First-principles data

orthorhombic BaI2 [Pnma] by r²SCAN+rVV10 → average atomic basin volume of barium from Bader analysis 28.8 Å3, average atomic basin volume of iodine from Bader analysis 48.2 Å3
LiOsF$_{6}$ [R$\bar{3}$, rhombohedral] by r2SCAN → average atomic basin volume of lithium from Bader analysis 3.0 Å3, average atomic basin volume of osmium from Bader analysis 10.4 Å3, average atomic basin volume of fluorine from Bader analysis 14.4 Å3